First-principles data

[PBEsol with the coupling to phonons] intermetallic La2Au2Cd (P4/mbm): Sommerfeld coefficient = 14.45 mJ/(mol K²)
[PBEsol with the coupling to phonons] intermetallic CaTl3 (Pm-3m): Sommerfeld coefficient = 8.55 mJ/(mol K²)
[PBEsol with the coupling to phonons] BaTaO3 (barium tantalum oxide) (Pm-3m): Sommerfeld coefficient = 3.19 mJ/(mol K²)
[PBEsol with the coupling to phonons] intermetallic LiGa2 (P63/mmc): Sommerfeld coefficient = 3.64 mJ/(mol K²)
[PBEsol with the coupling to phonons] Hf2BBi (P63/mmc): Sommerfeld coefficient = 6.08 mJ/(mol K²)
[PBEsol with the coupling to phonons] inverse perovskite Ti3InC: Sommerfeld coefficient = 9.80 mJ/(mol K²)
[PBEsol with the coupling to phonons] intermetallic CoPdBe2 (P4/mmm): Sommerfeld coefficient = 3.22 mJ/(mol K²)
[PBEsol with the coupling to phonons] intermetallic NaPdAg6 (Fm-3m): Sommerfeld coefficient = 5.04 mJ/(mol K²)
[PBEsol with the coupling to phonons] NaCl-type gallium monotelluride: Sommerfeld coefficient = 2.79 mJ/(mol K²)
[PBEsol with the coupling to phonons] MgHfSb (magnesium hafnium antimonide) (I4/mmm): Sommerfeld coefficient = 3.28 mJ/(mol K²)
[PBEsol with the coupling to phonons] intermetallic ZrTaTc2 (Fm-3m): Sommerfeld coefficient = 14.05 mJ/(mol K²)
[PBEsol with the coupling to phonons] niobium(II) sulfide (P-6m2): Sommerfeld coefficient = 4.62 mJ/(mol K²)
[PBEsol with the coupling to phonons] intermetallic Ti2Be (I4/mcm): Sommerfeld coefficient = 4.85 mJ/(mol K²)
[PBEsol with the coupling to phonons] BaNi2Si (barium nickel silicide) (Pmmn): Sommerfeld coefficient = 5.40 mJ/(mol K²)
[PBEsol with the coupling to phonons] Ac2PBr (R-3m): Sommerfeld coefficient = 4.27 mJ/(mol K²)
[PBEsol with the coupling to phonons] inverse perovskite Sc3InN: Sommerfeld coefficient = 6.25 mJ/(mol K²)